Computed values

Ti2Si3C5 (R3m) by DFT (PBEsol) => low-frequency dielectric constant 17.9